DFT results

W3MoS7Te, freestanding sheet, -2.4% biaxial strain in its plane / HSE06@PBE / computed energy gap 2.26 eV
hexagonal Zr2V3Pb3Si (space group P-62m) / PBE / maximum local spin moment 1.600 μB
hexagonal Y5Si3B (space group P63/mcm) / PET-MAD-S 1.6 (machine-learned potential) / lowest zone-center optical phonon frequency (negative if imaginary) -33.57 1/cm
tetragonal MnFeCo3Ni3 (space group P4mm) / PBEsol / atomic volume 10.6 Å³ per atom
Na2NbOsO6 (space group R-3) / PBEsol / average DOS within approximately ±0.2 eV of the Fermi level 0.411 states/eV per atom
hexagonal MnFeSb (space group P-62m), on the lattice of MnFeAs / PBEsol / computed energy gap 0.00 eV
GeS, sheet / PBEsol (remark: doubtful) / b 3.984 Å
tetragonal Pb2ZrTiO6 (space group I4mm), -2% biaxial strain in the (001) plane / PBEsol / lattice strain perpendicular to the (001) planes 4.156 %